Computed values

r2SCAN+rVV10 run on freestanding (110)-oriented tetragonal ZrO2 (P42/nmc) thin film with a thickness of 6 cation layers, indexed on a 3.6 × 3.6 × 5.2 Å cell, bare (remark: not checked against measurements; it may have no barrier to the lower form; only metastable) finished: cation Bader charge averaged over cation layer 1 on both sides (layer 1 = outermost) = 2.61 e, cation Bader charge averaged over cation layer 2 on both sides (layer 1 = outermost) = 2.68 e, cation Bader charge averaged over cation layer 3 on both sides (layer 1 = outermost) = 2.68 e
r2SCAN+rVV10 run on vacuum-separated HfO2 (111) slab containing 5 cation layers and constructed from the monoclinic structure (space group P21/c), with 4 × (O replaced by 2 F) on each face per 49 Å² cell (remark: not checked against measurements) finished: cation Bader charge averaged over cation layer 1 on both sides (layer 1 = outermost) = 2.73 e, cation Bader charge averaged over cation layer 2 on both sides (layer 1 = outermost) = 2.65 e, cation Bader charge averaged over cation layer 3 on both sides (layer 1 = outermost) = 2.65 e
r2SCAN+rVV10 run on freestanding (001)-oriented tetragonal Hf0.5Zr0.5O2 (P42/nmc) thin film with a thickness of 8 cation layers, indexed on a 3.6 × 3.6 × 5.2 Å cell, Hf and Zr in alternate planes, with 2 × (O replaced by 2 F) on each face per 26 Å² cell (remark: not checked against measurements; the film left that phase as it relaxed, and what it became depends on the search) finished: cation Bader charge averaged over cation layer 1 on both sides (layer 1 = outermost) = 2.79 e, cation Bader charge averaged over cation layer 2 on both sides (layer 1 = outermost) = 2.67 e, cation Bader charge averaged over cation layer 3 on both sides (layer 1 = outermost) = 2.69 e, cation Bader charge averaged over cation layer 4 on both sides (layer 1 = outermost) = 2.68 e
r2SCAN+rVV10 run on a free-standing (0001) film of 6 cation layers cut from wurtzite (P63mc) AlN, 2×2 cell, with 4 × (OH⁻ added on the positive face and H⁺ added on the negative face) per 33 Å² cell (remark: not checked against measurements) finished: average Bader charge per cation in cation layer 1 from the P+ surface = 2.47 e, average Bader charge per cation in cation layer 2 from the P+ surface = 2.43 e, average Bader charge per cation in cation layer 3 from the P+ surface = 2.41 e, average Bader charge per cation in cation layer 4 from the P+ surface = 2.41 e, average Bader charge per cation in cation layer 5 from the P+ surface = 2.41 e, average Bader charge per cation in cation layer 6 from the P+ surface = 2.41 e
r2SCAN+rVV10 run on free-standing (001)-cut slab of Pbca TiO2 (brookite) containing 7 layers of metal atoms, indexed on a 9.2 × 5.4 × 5.1 Å cell, bare (remark: not checked against measurements) finished: cation Bader charge averaged over cation layer 1 on both sides (layer 1 = outermost) = 2.24 e, cation Bader charge averaged over cation layer 2 on both sides (layer 1 = outermost) = 2.34 e, cation Bader charge averaged over cation layer 3 on both sides (layer 1 = outermost) = 2.35 e, cation Bader charge averaged over cation layer 4 on both sides (layer 1 = outermost) = 2.35 e